At the LAK on r2SCAN geometries level, an O atom (bonded to 4 In; to 3 In without the defect; 3.26 Å from the defect) at an O vacancy holding one H (charge -1; as H on metal; the missing O was bonded to 3 In and 1 Ga; nearest metals Ga at 1.3 Å, In at 1.7 Å, In at 2.6 Å, In at 2.6 Å and In at 3.7 Å) in amorphous InGaO_x (In/Ga = 3/1) (remark: such values missed their lab check; a learned potential made the glass; metals trap two of the electrons, and in HSE06 such forms are almost never as stable as charge +1) shows a ¹⁷O C_Q of -2.75 MHz. At the r2SCAN+rVV10//rev-vdW-DF2 level, the reaction (Cp)* → cyclo[CCHCHCHCH]* + H* on Si-terminated tetragonal MoSi2(112) (remark: the same calculation in rev-vdW-DF2 missed its lab check; the surface itself rearranges) shows an energy barrier for the surface reaction from the adsorbed initial state of 1.57 eV. According to r2SCAN+rVV10, the reaction GaCH3* → Ga* + CH3* (decomposition of an adsorbed fragment; the group's CH3 moves to a surface Ge atom that is two bonds from its site) bridging the two atoms of one dimer (Ge and Ge) on (001)-(2×1) surface of Si with a Ge surface layer one atom thick, clean away from the reaction site (2.36 nm² cell) (remark: the surface rearranged as it relaxed) has a bond distance of the new C-Ge bond in the product state of 1.97 Å. According to transition-state theory on ωB97M-V//r2SCAN+rVV10, the reaction ethanedithiol → C2H5S2* + H* (by S-H scission; ethanedithiol = 1,2-ethanedithiol) on OH-terminated amorphous HfO2 (6.7 OH nm⁻²) (1.19 nm² cell, gas at 10 Pa) (remark: r2SCAN+rVV10 missed its lab check on sticking probabilities; one patch of a glass that a learned potential made; the product can fall back, so it assumes a further step that takes 1 s; with estimated vibrations) has a log10 of the site-normalised net rate (s⁻¹) at 150 °C, parallel reactions not considered of -4.9, a log10 of the site-normalised net rate (s⁻¹) at 250 °C, parallel reactions not considered of -6.3, a log10 of the site-normalised net rate (s⁻¹) at 350 °C, parallel reactions not considered of -7.5 and a log10 of the site-normalised net rate (s⁻¹) at 450 °C, parallel reactions not considered of -8.3.